Simulation summary

1. CaHg4F10 in I4/m: r²SCAN E_form -2.1 eV atom⁻¹